Computed values

interstitial O in amorphous InGaZnO4 of low density (5.24 g/cm³), at a site where it rests at charge 0 as a peroxide ion, with O bonded to Ga at 1.93 Å, Zn at 2.25 Å, In at 2.48 Å, and O bonded to Zn at 2.11 Å, In at 2.15 Å, Zn at 2.38 Å, Fermi level at the conduction band minimum, against ½O2
functional: HSE06
remark: a learned potential made the glass; not checked against measurements, and a related check on crystals missed; one site in one model
charged-state formation energy (q = 0): 0.74 eV
charged-state formation energy (q = -2): -1.59 eV